DFT results

At the r²SCAN level, a phosphorus interstitial defect (P(i)) in CoSi2 (Fm-3m) (lowest-energy P defect, P replaces Co by kick-out, CN = 1 Co + 8 Si, off-lattice displacement of host Co) (remark: rough, from a coarse k-mesh) shows a relaxation volume of 13.7 Å³.
According to r2SCAN+rVV10, the etch step CCl4(g) → CCl3 (near the surface, with no covalent bond to it) + Cl (on 1 Al), with the surface's Al-O formed, where the CCl3 is held as a cation (CCl4 breaking its C-Cl bond) on bare a-Al2O3 (in-plane cell area of 1.11 nm²) (remark: one patch of a glass that a learned potential made; charges from the smooth valence density) has a Bader charge of the reacting Al atom at the transition state of 2.48 e, a Bader charge of the reacting O atom at the transition state of -1.65 e, a Bader charge of the reacting C atom at the transition state of 0.40 e and a Bader charge of the reacting Cl atom at the transition state of -0.64 e.
At the r2SCAN+rVV10 level, amorphous Si2N2O whose surface holds 1.7 NH2, 3.4 OH and 3.4 NH per nm², following adsorption of 3.4 HF per nm² (cell area 1.18 nm²) (remark: a rebuilt layer, which a real surface needn't reach; from a provisional projection; one patch of a glass that a learned potential made; the starting surface has a lower form) shows a mean H-N ICOHP (added H bonded to 1 N) of -9.00 eV and a mean H-N bond order ICOBI (added H bonded to 1 N) of 0.85.
At the B3LYP-D4/C-PCM level, the intermediate in the aqueous cleavage of the Ge-O bond of Ge(GeH3)(OH)2-OGeH3 (a cluster model of germanium's native oxide) by H3PO4 (3 further explicit waters, etchant at 1 mol/L, associative path; at this point: adduct) shows a Ge-O distance (bond to the leaving group) of 2.098 Å.
According to r2SCAN with half a core hole, an O atom (neighbours Ga at 1.89 Å (which has 4 O), Ga at 1.92 Å (5 O), Ga at 2.05 Å (5 O), Ga at 2.07 Å (6 O)) in amorphous InGaZnO4 of low density (5.53 g/cm³) (defect-free, quenched sample 7, 1 eV broadening, energy scale calibrated to ZnO's measured peak) (remark: not checked against measurements; a learned potential made the glass) has a peak cross-section of the O K-edge absorption (1st of 3 peaks) of 1.27 Mb, a peak cross-section of the O K-edge absorption (2nd of 3 peaks) of 0.97 Mb and a peak cross-section of the O K-edge absorption (3rd of 3 peaks) of 0.81 Mb.
At the LAK on r2SCAN geometries level, an O atom (bonded to 3 In and 1 Ga at 1.93 to 2.27 Å) in amorphous indium gallium oxide with an atomic In:Ga ratio of 3:1 (quenched, defect-free, sample ID 8) (remark: such values missed their lab check; a learned potential made the glass) shows a quadrupole coupling C_Q of ¹⁷O of 1.62 MHz.
According to LAK on r2SCAN geometries, an O atom (bonded to 2 Ga and 1 Zn; 2.69 Å from the defect) at an O vacancy holding two H (charge 0; as two H on metals; the missing O was bonded to 2 Ga and 2 Zn; nearest metals Ga at 2.2 Å, Ga at 2.4 Å, Zn at 2.5 Å, Zn at 2.6 Å and Ga at 3.6 Å) in amorphous gallium zinc oxide with an atomic Ga:Zn ratio of 2:1 (remark: such values missed their lab check; a learned potential made the glass) has a quadrupole coupling C_Q of ¹⁷O of 5.19 MHz.
According to ωB97M-V with measured sublimation enthalpies, the reaction Ni(CH2CHCH2)Cp(g) + 2 chd(g) → Ni(s) + 10/3 C6H6(g) + 3 H2(g) (chd: 1,3-cyclohexadiene) (remark: this method missed its lab check) has a reaction enthalpy at 298 K of -2.45 eV.
According to r2SCAN+rVV10//rev-vdW-DF2, the reaction Ir(C2H4)2(acac)* → Ir(C2H4)(acac)* + C2H4* on Ir(111) precovered with 5.6 CO per nm² (1.61 nm² cell, acac: acetylacetonate) (remark: the same calculation in rev-vdW-DF2 missed its lab check on clean surfaces' barriers; it binds differently on the clean surface; the clean surface's value is doubtful) has an energy of the transition state less that on the clean surface, both relative to the gas of 1.08 eV.
According to r2SCAN+rVV10, the etch step *Al + *NH + HF(g) + HF(g) → *Al-F + *NH-H + HF(g) (HF splitting its H-F bond over Al and NH, with a second HF as the proton's relay) on AlN(10-10) passivated with a single NH2 on every outermost Al and a single H on every outermost N (in-plane cell area of 0.93 nm²) (remark: not checked against measurements; other bonds change too) has a reaction energy (from the separated reactants to the separated products) of -0.79 eV, a reaction energy (from the separated reactants to the adsorbed products, before desorption) of -1.75 eV and a desorption energy of the gaseous product of 0.96 eV.
At the LC-ωPBE-D3(BJ)/SMD//B3LYP-D4 level, the oxidation of the Ga–As bond in Ga(OH)2(H2O)-AsH2 (a cluster model of GaAs) by aqueous H2O2 in the presence of H3O⁺ (multi-step oxidation pathway, 3 extra explicit waters, 1 mol L⁻¹ pre-associated etchant) (remark: this method missed its lab check; the change with temperature is unreliable; the metal has fewer neighbors than in many solids, so may react far more easily than its film; the metal may hold too few waters; ωB97M-V's barriers on metals are below measured ones) shows a log10 of the Eyring rate per bond in s⁻¹ (80 °C, 1 mol/L of preassociated etchant) of -6.0.
At the rev-vdW-DF2 on r2SCAN+rVV10 geometries level, one CH4 molecule on free-standing monolayer 1H-MoS2 with a hole of one ring (three Mo and three S columns) (remark: r2SCAN+rVV10 missed its lab check on the few such cases measured; the empty sheet may be in a higher spin state; one such state, which may not be the lowest) shows an energy relative to the free gas (chemisorbed) of -0.42 eV.
According to r²SCAN, an aluminum atom occupying a hafnium lattice site adjacent to a zirconium atom occupying a hafnium lattice site (Al(Hf)–Zr(Hf)) in monoclinic HfO2 (charge -1, atom: O with 1 Al at 1.94 Å, 1 Zr at 2.09 Å and 1 Hf at 2.14 Å, 1.9 Å from the defect) has a Bader charge of O (ground state) of -1.40 e and a change in the Bader charge of O (from the perfect crystal) of -0.11 e.
At the r²SCAN level, Pd in solid solution in VN (P-6m2) (element-rich limits at μ_i = μ_i(pure element) or where a vacancy formation energy reaches zero, other compounds neglected) (remark: this method missed its lab check; this route is in doubt) shows an equilibrium activation energy of diffusion by V vacancies, from its most stable site (V-rich) of 6.94 eV, an equilibrium activation energy of diffusion by N vacancies, from its most stable site (V-rich) of 5.23 eV, an equilibrium activation energy of diffusion by V vacancies, from its most stable site (N-rich) of 4.23 eV and an equilibrium activation energy of diffusion by N vacancies, from its most stable site (N-rich) of 13.36 eV.
At the r2SCAN+rVV10 level, Sb2Te3 (R-3m) (tetradymite structure, uniaxial tension along [2-1-10], other stresses relaxed) (remark: past the first instability in r2SCAN+rVV10) shows a lowest phonon frequency (over a small supercell's wavevectors without the translations, negative if imaginary, at 7.5% tensile strain) of -1.40 THz, a lowest phonon frequency (over a small supercell's wavevectors without the translations, negative if imaginary, at 10% tensile strain) of -1.85 THz, a lowest phonon frequency (over a small supercell's wavevectors without the translations, negative if imaginary, at 13.8% tensile strain) of -2.41 THz and a lowest phonon frequency (over a small supercell's wavevectors without the translations, negative if imaginary, at 22.5% tensile strain) of -2.72 THz.
According to r2SCAN ΔSCF on r2SCAN+rVV10 geometries, a C atom (in C6H18N3Si; bonded to 3 H and N; C-N 1.45 Å) of reacted SiH(NMe2)3 (split into C6H18N3Si (on Pt) and H (on Pt)) on clean Pt(111) surface (θ = 0.94 nm⁻²) (remark: its lab check passed, but had no case like this; other products may be lower; the hole is probably overscreened in this small cell) has a core-level C 1s binding energy (from the Fermi level, calibrated to one measured line) of 285.39 eV.